Simulation summary

* rhombohedral ordered Si0.5Sn0.5 (space group R-3m, rhombohedral): r2SCAN meta-GGA cell volume per atom 27 Å³/atom